When chalcopyrite CdGeP₂ is calculated with DFT-LDA, the calculated electronic band gap is 0.92 eV. Experiment gives CdGeP2 (I-42d) a band gap of 1.8 eV (0 K).
We ran DFT (PBE) on a (10-10) film of ordered Ta₀.₅Nb₀.₅C (thickness ≈ 8 Å, Ge substituted for the outermost C) and found that its calculated electronic band gap is 0.00 eV.
We ran HSE06@PBE on a (0001) film of Si₃N₄ (thickness ≈ 7 Å, As substituted for the outermost N) and found that its calculated electronic band gap is 1.91 eV.
We ran DFT (PBEsol) on D03 Fe₃Si and found that its calculated electronic band gap is 0.00 eV. Experimentally, it has a band gap of 0 eV (metallic, no gap).
When cubic CdTe in F-43m is calculated with HSE06 hybrid DFT, the calculated electronic band gap is 1.60 eV. Experiment gives CdTe (F-43m) a band gap of 1.5 eV (sphalerite, at Γ).
When the (110) surface of AlN in F-43m (15.5 Å film) is calculated with PBE+D3, the calculated electronic band gap is 2.81 eV. In the lab, bulk AlN (zinc blende, F-43m) shows a band gap of 5.34 eV (indirect).
We ran HSE06 hybrid DFT on rock-salt ScN in Fm-3m and found that its calculated electronic band gap is 0.90 eV. Measurements on it find a band gap of 0.9 eV.
We ran LAK on orthorhombic lanthanum zinc tin germanide (La₂Zn₆SnGe₂) in Amm2 and found that its calculated electronic band gap is 0.00 eV.
We ran HSE06 hybrid DFT on the 9R-ZnS (11-20) surface in R3m (5.7 Å slab) and found that its calculated electronic band gap is 3.93 eV. Experimentally, bulk ZnS (zincblende, F-43m) has a band gap of 3.68 eV (300 K).
When VOCl in Pmmn is calculated with LDA+U, the calculated electronic band gap is 1.69 eV. As measured, it has a band gap of 2.0 eV.
When a (11-20) film of NbSiC₂ (approximately 8 Å thick) is calculated with optB88-vdW, the calculated electronic band gap is 0.00 eV.
When the orthorhombic HfNb₂CN₂ (010) surface in Imm2 (6.6 Å slab) is calculated with DFT (PBEsol), the calculated electronic band gap is 0.00 eV.
When the orthorhombic Al₂InGaTe₃Se (010) surface in Immm (8.8 Å slab) is calculated with r2SCAN meta-GGA, the calculated electronic band gap is 0.00 eV.
When orthorhombic GeSe₂ in Fdd2 is calculated with HSE06 hybrid DFT, the calculated electronic band gap is 2.41 eV. In the lab, GeSe2 (amorphous) shows an optical gap of 2.1 eV (298 K).
We ran HSE06@PBE on the (010) surface of thenardite (Na2SO4) in Fddd (11.9 Å film) and found that its calculated electronic band gap is 6.37 eV.
When monoclinic tin platinum sulfide (SnPtS₄) in P2/m is calculated with HSE06@PBE, the calculated electronic band gap is 1.30 eV.